First-principles data

The As-C pair (As_Si–C_i) in diamond cubic silicon (Cs geometry, charge q = -1) was studied in DFT (r2SCAN), where its mean distance from C to 2 Si neighbours (for the defect's C, 64-site cell, one k-point) equals 1.807 Å and its net spin moment equals 0 μB.
Within DFT (r2SCAN), C in an interstitial position (C_i) in zinc-blende SiGe (F-43m) (an ordered alloy, charge 0, C2v symmetry) is found to have a mean distance from C to 2 Si neighbours (for the defect's C, 64-site cell, one k-point) of 1.785 Å and a net spin moment of 0 μB.
C on N's site next to Ge on Si's site in beta-Si3N4 (P63/m) (charge -1, C1 symmetry) was studied in HSE06 at r2SCAN's lattice, where its mean distance from C to 2 Si neighbours (for the defect's C) equals 1.730 Å.
C on O's site in α-quartz SiO2 (P3221) (charge -1, C1 symmetry) was studied in DFT (r2SCAN), where its mean distance from C to 2 Si neighbours (for the defect's C) equals 1.746 Å and its net spin moment equals 1 μB.